{"compound": "(111) Au3Cd surface", "space_group": "Pm-3m", "system": "slab thickness = 7.3 Å", "method": "PBE", "remark": "doubtful", "density of states within about 0.2 eV of the Fermi level [states/eV per atom]": 0.233}
{"compound": "(001) Co4Cu surface", "space_group": "Immm", "system": "slab thickness = 12.2 Å", "method": "PBE", "density of states within about 0.2 eV of the Fermi level [states/eV per atom]": 1.018, "spin polarisation near the Fermi level [%]": -72.34, "largest spin moment on one atom [μB]": 1.808}